DFT results

Within r2SCAN, Y3Sn2 (space group P4/mbm) is found to have a formation enthalpy of -0.80 eV per atom.
monazite-type cerium arsenate was studied in r²SCAN+U, where its pressure coefficient of the band gap dE_g/dP equals -4.3 meV/GPa, its calculated volume deformation potential of the band gap a_V equals 0.46 eV, its calculated dE_g^dir/d ln V equals 0.37 eV, its normalized volume derivative of the magnetic moment, (V/M)(dM/dV) equals 0.04 and its B equals 107 GPa.
(H3O)AsF6 (space group P-1) was studied in r²SCAN with spin–orbit coupling, where its magnitude of the valence-band spin splitting equals 0.00 meV, its spin-splitting parameter α of the valence band equals 0.00 eV Å, its conduction-band spin splitting equals 0.00 meV and its spin-splitting coefficient α for conduction electrons equals 0.00 eV Å.
monoclinic C13H11N (space group P21, no. 4) was studied in r²SCAN+rVV10, where its splitting of the top two valence bands equals 0.04 eV.